Computed values

When AlMe3 adsorbed on GaN(0001), with OH on three in four of the top Ga atoms and H2O on the rest (coverage 0.95 per nm², intact) is calculated with rev-vdW-DF2//r²SCAN+rVV10 (remark: not checked against measurements; the slab has an unscreened polarization field; the surface is metastable, as it has a lower form; at best metastable, as a reacted form is lower in r2SCAN+rVV10), the energy of adsorption from one-half of an isolated hexamethyldialuminum molecule is -0.64 eV.
We ran ωB97M-V//r²SCAN+rVV10 on the AlCl₃ adsorption complex on an isolated two-dimensional MoSe₂ single layer (non-dissociative adsorption, θ = 0.66 nm⁻²) (remark: not checked against measurements) and found that its adsorption energy E_ads, with ½ E(Al₂Cl₆) as the adsorbate reference is -0.16 eV.
When AlMe3 adsorbed on hydroxylated hexagonal La2O3(0001), with 10.0 OH per nm² (non-dissociative adsorption, θ = 0.83 nm⁻²) is calculated with HSE06-D3//r²SCAN+rVV10 (remark: not checked against measurements; one of several forms of this termination; the surface is metastable, as it has a lower form; a bond of the surface opens), the energy of adsorption from one-half of an isolated hexamethyldialuminum molecule is -1.88 eV.
We ran r²SCAN+rVV10 on AlCl₃ on (2×1) Si₀.₅Ge₀.₅(100) with the dimer dangling bonds saturated by hydrogen, one H per dimer atom (non-dissociative adsorption, θ = 0.82 nm⁻²) (remark: not checked against measurements; one random arrangement of the alloy) and found that its adsorption energy E_ads, with ½ E(Al₂Cl₆) as the adsorbate reference is -0.10 eV.
When surface-bound atomic boron on molybdenum (110) (B at its most stable site, 1.8 atoms/nm²) is calculated with rev-vdW-DF2 (remark: this method missed its lab check on pure metals), the B adsorbate formation energy relative to BH₃(g) less 3/2 H₂(g) (negative means exothermic) is -0.94 eV.
When atomic N on the Al/Sc-terminated Al3Sc(111) surface (1.1 N atoms/nm², most stable site) is calculated with rev-vdW-DF2 (remark: this method missed its lab check on pure metals), the N adsorbate formation energy relative to NH₃(g) less 3/2 H₂(g) (negative means exothermic) is -0.44 eV.
We ran RPBE-D3(0) on r²SCAN+rVV10 geometries on one Cl₂ molecule on a defect-free, unsupported hexagonal SiO₂ bilayer membrane (remark: r2SCAN+rVV10 missed its lab check on the few such cases measured) and found that its physisorption energy (negative if bound) is -0.226 eV and its energy at the in-pore minimum relative to the free gas is 1.34 eV.
We ran BEEF-vdW on rescaled rev-vdW-DF2 geometries on the oxygen atom adsorbed on the Si termination of Mo₃Si(110) (O at its most stable site, 1.5 atoms/nm²) (remark: the same calculation in rev-vdW-DF2 missed its lab check on pure metals) and found that its ΔE_O = E(O*) − E(*) − [E(H₂O, gas) − E(H₂, gas)] is -0.55 eV.
We ran HSE06-D3(BJ) on r²SCAN+rVV10 geometries on one He atom on free-standing graphene with a six-atom hole (one ring) (remark: r2SCAN+rVV10 missed its lab check on the few such cases measured) and found that its physisorption energy (negative if bound) is -0.020 eV.
When the reaction GaCl(g) → GaCl* (adsorption of a growth species) on clean AlN(0001)-(2×2) surface with Al adatoms (cell cross-section 1.00 nm² parallel to the surface) is calculated with RPBE//r²SCAN+rVV10 (remark: not checked against measurements; includes a rearrangement of the surface), the adsorption energy (negative values indicate binding) is -1.64 eV.
We ran HSE06-D3//r²SCAN+rVV10 on adsorbed AlCl₃ on a hydroxylated α-Al₂O₃(0001) slab with 5.1 terminal OH and 5.1 bridging OH per square nanometre (non-dissociative adsorption, θ = 0.73 nm⁻²) (remark: not checked against measurements; a bond of the surface opens) and found that its adsorption energy E_ads, with ½ E(Al₂Cl₆) as the adsorbate reference is -2.07 eV.
When AlMe3 adsorbed on bare tetragonal SrTiO3(001), SrO-ended (coverage 0.83 per nm², intact) is calculated with r²SCAN+rVV10 (remark: not checked against measurements; the real surface's reconstruction is left out), the energy of adsorption from one-half of an isolated hexamethyldialuminum molecule is -2.64 eV.
When one N2 molecule on free-standing monolayer h-BN with a four-atom hole (one N and its three neighbours) whose 6 rim atoms are replaced by O is calculated with HSE06-D3(BJ) on r²SCAN+rVV10 geometries (remark: r2SCAN+rVV10 missed its lab check on the few such cases measured), the physisorption energy (negative if bound) is -0.136 eV.
When AlMe3 adsorbed on bare amorphous InGaZnO4 (coverage 0.86 per nm², intact) is calculated with rev-vdW-DF2//r²SCAN+rVV10 (remark: not checked against measurements; one small patch, and a learned potential made the glass; at best metastable, as a reacted form is lower in r2SCAN+rVV10), the energy of adsorption from one-half of an isolated hexamethyldialuminum molecule is -1.59 eV.
We ran RPBE-D3//r²SCAN+rVV10 on AlMe3 adsorbed on Si(100)-(2×1), with one Cl on each dimer atom (coverage 0.85 per nm², intact) (remark: not checked against measurements; at best metastable, as a reacted form is lower in r2SCAN+rVV10) and found that its energy of adsorption from one-half of an isolated hexamethyldialuminum molecule is 0.10 eV.
We ran r²SCAN+rVV10 on rescaled rev-vdW-DF2 geometries on atomic Si on the Ru(10-10) surface (1.4 Si atoms/nm², most stable site) (remark: the same calculation in rev-vdW-DF2 missed its lab check on pure metals) and found that its adsorption energy (Si taken from solid Si, negative if exothermic) is -1.60 eV.
When a single N₂ molecule on a suspended graphene membrane with a nanopore left by one missing six-membered ring and 6 oxygen atoms replacing the rim carbons is calculated with rev-vdW-DF2 on r²SCAN+rVV10 geometries (remark: r2SCAN+rVV10 missed its lab check on the few such cases measured), the physisorption energy (negative if bound) is -0.131 eV.
We ran RPBE on rescaled rev-vdW-DF2 geometries on atomic C on the Co/Si-terminated CoSi2(110) surface (1.2 C atoms/nm², most stable site) (remark: the same calculation in rev-vdW-DF2 missed its lab check on pure metals) and found that its ΔE_ads(C) vs. CH₄(g) − 2 H₂(g) (< 0 exothermic) is 2.64 eV.
We ran BEEF-vdW on rescaled rev-vdW-DF2 geometries on surface-bound atomic oxygen on copper (110) (O at its most stable site, 1.8 atoms/nm²) (remark: the same calculation in rev-vdW-DF2 missed its lab check on pure metals) and found that its ΔE_O = E(O*) − E(*) − [E(H₂O, gas) − E(H₂, gas)] is 0.78 eV.
When the nitrogen atom adsorbed on the Si termination of ZrSi₂(021) (axes c < a < b, 1.6 N atoms/nm², most stable site) is calculated with rev-vdW-DF2 (remark: this method missed its lab check on pure metals), the N adsorbate formation energy relative to NH₃(g) less 3/2 H₂(g) (negative means exothermic) is -0.32 eV.
When AlMe3 adsorbed on Ge(100)-(2×1), with one OH and one H on each dimer, and every OH on the same side of the row (non-dissociative adsorption, θ = 0.78 nm⁻²) is calculated with r²SCAN+rVV10 (remark: not checked against measurements; at best metastable, as a reacted form is lower in r2SCAN+rVV10), the energy of adsorption from one-half of an isolated hexamethyldialuminum molecule is -0.97 eV.
We ran BEEF-vdW on rescaled rev-vdW-DF2 geometries on surface-bound atomic phosphorus on tungsten (110) (P at its most stable site, 1.8 atoms/nm²) (remark: the same calculation in rev-vdW-DF2 missed its lab check on pure metals) and found that its P adsorbate formation energy relative to PH₃(g) less 3/2 H₂(g) (negative means exothermic) is -2.57 eV.
When AlCl₃ on chlorinated monoclinic HfO₂(1̄11) with 2.3 terminal and 6.9 bridging Cl per nm² (non-dissociative adsorption, θ = 0.76 nm⁻²) is calculated with HSE06-D3//r²SCAN+rVV10 (remark: not checked against measurements), the adsorption energy E_ads, with ½ E(Al₂Cl₆) as the adsorbate reference is -0.48 eV.
We ran rev-vdW-DF2 on AlMe2Cl adsorbed on bare ZrN(100) (coverage 0.73 per nm², intact) (remark: the same calculation in r2SCAN+rVV10 missed its lab check) and found that its adsorption energy referenced to half a gas-phase [AlMe2Cl]2 molecule is -1.88 eV.
When the oxygen atom adsorbed on the Al/Co termination of CoAl(110) (O at its most stable site, 1.5 atoms/nm²) is calculated with BEEF-vdW on rescaled rev-vdW-DF2 geometries (remark: the same calculation in rev-vdW-DF2 missed its lab check on pure metals), the ΔE_O = E(O*) − E(*) − [E(H₂O, gas) − E(H₂, gas)] is -0.74 eV.
When AlMe3 adsorbed on fluorinated anatase TiO2(001), with 4.7 terminal F per nm² (non-dissociative adsorption, θ = 0.78 nm⁻²) is calculated with HSE06-D3//r²SCAN+rVV10 (remark: not checked against measurements; the real surface's reconstruction is left out; at best metastable, as a reacted form is lower in r2SCAN+rVV10), the energy of adsorption from one-half of an isolated hexamethyldialuminum molecule is -0.91 eV.
When the AlCl₃ adsorption complex on clean Co(0001) (non-dissociative adsorption, θ = 1.19 nm⁻²) is calculated with vdW-DF2 (remark: the same calculation in r2SCAN+rVV10 missed its lab check; at best metastable, as a reacted form is lower in r2SCAN+rVV10), the adsorption energy E_ads, with ½ E(Al₂Cl₆) as the adsorbate reference is -0.50 eV.
When Ar/h-BN (one atom on a free-standing monolayer with a single B vacancy) is calculated with rev-vdW-DF2 on r²SCAN+rVV10 geometries (remark: r2SCAN+rVV10 missed its lab check on the few such cases measured), the physisorption energy (negative if bound) is -0.099 eV.
When the reaction As2(g) → As2* (adsorption of a growth species) on α phase of the clean GaAs(001)-c(4×4) surface (cell cross-section 1.28 nm² parallel to the surface) is calculated with RPBE//r²SCAN+rVV10 (remark: not checked against measurements), the adsorption energy (negative values indicate binding) is -0.35 eV.
We ran RPBE on rescaled rev-vdW-DF2 geometries on surface-bound atomic silicon on rhodium (100) (Si at its most stable site, 1.7 atoms/nm²) (remark: the same calculation in rev-vdW-DF2 missed its lab check on pure metals) and found that its adsorption energy (Si taken from solid Si, negative if exothermic) is -1.88 eV.
When the phosphorus atom adsorbed on the Ni/Si termination of NiSi(111) (axes b < a < c, 1.3 P atoms/nm², most stable site) is calculated with BEEF-vdW on rescaled rev-vdW-DF2 geometries (remark: the same calculation in rev-vdW-DF2 missed its lab check on pure metals), the P adsorbate formation energy relative to PH₃(g) less 3/2 H₂(g) (negative means exothermic) is -1.21 eV.
When atomic S on the Ir(100) surface (1.7 S atoms/nm², most stable site) is calculated with BEEF-vdW on rescaled rev-vdW-DF2 geometries (remark: the same calculation in rev-vdW-DF2 missed its lab check on pure metals; the real surface reconstructs, unlike this one), the ΔE_S = E(S*) − E(*) − [E(H₂S, gas) − E(H₂, gas)] is -2.57 eV.